DFT results

| Crystal | Space group | System | Functional | Remark | Result | experiment |
|---|---|---|---|---|---|---|
| body-centered cubic Sr | - | - | revPBE | - | electronic density of states near the Fermi level (within about 0.2 eV) 1.477 states/eV per atom; mean carrier speed at the Fermi energy 2.709 10⁵ m/s; arithmetic mean of the Voigt and Reuss shear moduli 4.60 GPa; modulus of elasticity (Hill average) 12.04 GPa; second-order elastic constant C11 11.51 GPa; second-order elastic constant C12 10.03 GPa | Sr (Fm-3m): shear modulus 6.03 GPa; Sr (fcc, Fm-3m): Young's modulus 16 GPa |
| Mo2CoNi | P2/m, no. 10 | same cell size and shape as Fe2CoNi | PBEsol | - | electronic density of states near the Fermi level (within about 0.2 eV) 1.089 states/eV per atom; mean carrier speed at the Fermi energy 2.969 10⁵ m/s | - |
| ReAsBr | P-6m2 | on the lattice of RePBr | PBE+rVV10L | - | electronic density of states near the Fermi level (within about 0.2 eV) 0.925 states/eV per atom; spin polarisation in the vicinity of the Fermi level 13.79 %; maximum atom-resolved spin moment 0.557 μ_B | - |
| CoPd3SiGe3 | Pm, no. 6 | - | AM05 | - | electronic density of states near the Fermi level (within about 0.2 eV) 0.291 states/eV per atom | - |
| AsGaSe2Te | R3m | - | r²SCAN+rVV10 | - | electronic density of states near the Fermi level (within about 0.2 eV) 0.107 states/eV per atom | - |
| VAlO3 | R-3, no. 148 | (0001) plane strained biaxially by -3% | optB86b-vdW | - | electronic density of states near the Fermi level (within about 0.2 eV) 0.372 states/eV per atom; spin polarisation in the vicinity of the Fermi level -85.74 %; maximum atom-resolved spin moment 0.867 μ_B | - |
| TiZrSe2Te2 | - | 2D form | BLYP | - | electronic density of states near the Fermi level (within about 0.2 eV) 0.225 states/eV per atom | - |
| ordered W0.5Mo0.5C | Pmm2, no. 25 | [100], [010] shear strain component = +1.12% | PBEsol | - | electronic density of states near the Fermi level (within about 0.2 eV) 0.186 states/eV per atom; mean carrier speed at the Fermi energy 5.061 10⁵ m/s; strain energy Es 1.204 meV per atom; shearing stress 3.348 GPa | - |
| ordered Zr0.4Ti0.6N | R-3m, no. 166 | (0001) plane strained biaxially by -1% | PW91 | - | electronic density of states near the Fermi level (within about 0.2 eV) 0.409 states/eV per atom | - |
| ordered Ta0.5Nb0.5Al3 | P4/mmm, no. 123 | biaxially strained by +1% in the (001) plane, cell otherwise fixed | PBEsol | - | electronic density of states near the Fermi level (within about 0.2 eV) 0.137 states/eV per atom; strain energy Es 3.297 meV per atom; mean biaxial stress (tension positive) 3.424 GPa | - |
| La2SnO4 | I4/mmm, no. 139 | - | PBE | - | electronic density of states near the Fermi level (within about 0.2 eV) 0.370 states/eV per atom | - |
| ordered Cd0.5Zn2.5As2 | P-42m, no. 111 | - | PBEsol | doubtful | electronic density of states near the Fermi level (within about 0.2 eV) 0.182 states/eV per atom | - |
| NbAl | R-3m, no. 166 | - | PBE | - | electronic density of states near the Fermi level (within about 0.2 eV) 0.738 states/eV per atom; mean carrier speed at the Fermi energy 4.688 10⁵ m/s | - |
| Pd2CoNiSn2Si2 | Pm, no. 6 | - | LAK | - | electronic density of states near the Fermi level (within about 0.2 eV) 0.238 states/eV per atom | - |
| MnFe3 | P4/mmm, no. 123 | - | WC | - | electronic density of states near the Fermi level (within about 0.2 eV) 1.015 states/eV per atom; mean carrier speed at the Fermi energy 2.412 10⁵ m/s; spin polarisation in the vicinity of the Fermi level 42.06 %; maximum atom-resolved spin moment 2.258 μ_B | - |
| Fe2CoPd | P4/mmm, no. 123 | uniaxially strained by -3.6% along [001], zero transverse strain | PBEsol | - | electronic density of states near the Fermi level (within about 0.2 eV) 0.735 states/eV per atom; mean carrier speed at the Fermi energy 3.369 10⁵ m/s; spin polarisation in the vicinity of the Fermi level -60.52 %; maximum atom-resolved spin moment 2.749 μ_B | - |